polar orthorhombic ZrO2, Mn_{i} center; r2SCAN (remark: this charge state isn't settled); Bader charge on Mn for defect charge state q = +5: 1.91 e; Bader charge on Mn for defect charge state q = +3: 1.62 e; Bader charge on Mn for defect charge state q = +2: 1.31 e; Bader charge on Mn for defect charge state q = 0: 0.76 e